First-principles data

At the PBE0-D3(BJ) level, the gas-phase reaction AgCl(C2H4) → AgCl + C2H4 shows a r(Ag-C), leaving ligand, reactant geometry of 2.251 Å, a total Mayer-Wiberg bond order to the leaving ligand of 0.51, a net Bader charge on the leaving group in the reactant of 0.13 e and a non-ZPE-corrected dissociation energy to fragments in their unrelaxed geometries of 127 kJ/mol.